DFT results

When MgCd6Se6Te [R3m, no. 160] is calculated with PET-OMat-S+D3(BJ) (machine-learned potential) (remark: without LO-TO splitting), the maximum zone-center phonon frequency (no LO-TO splitting) is 314 1/cm.

When ordered GaP0.25Sb0.75 [P-4m2, no. 115] is calculated with HSE12s, the computed lowest direct band-gap energy E_dir is 0.865 eV.

When MgCd2PClI2 [Pm, no. 6] (at the lattice parameters of MgCd2AsClI2) is calculated with DFT (PBEsol), the computed lowest direct band-gap energy E_dir is 1.527 eV.

We ran GAM on Ta5W [P4/mmm, no. 123] and found that its volume is 17.9 Å³/atom.